We ran DFT (r2SCAN) on AgBaNaH4 [P3m1] and found that its net magnetic moment μ is 0.00 μB per atom.
When the CdCa2S3(100) surface [Fdd2] is calculated with DFT (r2SCAN), the γ_surf is 0.53 J m⁻².
We ran r²SCAN+rVV10 on NiNb2Te4 [P-3m1] and found that its exfoliation energy per unit area is 23.8 meV/Å² and its exfoliation energy per unit area without the van der Waals term is 4.01 meV/Å².
We ran DFT (r2SCAN) on the PdBa4(101) surface [P2/m] and found that its WF is 2.36 eV.